Within BEEF-vdW, Pt7Ni2 (P-31m) is found to have an average DOS within approximately ±0.2 eV of the Fermi level of 1.578 states/eV per atom, a spin polarization around the Fermi energy of -47.70 % and a maximum local spin moment of 0.939 μ_B.
Within DFT-LDA, ZrTiW (Imma) is found to have an average DOS within approximately ±0.2 eV of the Fermi level of 1.389 states/eV per atom.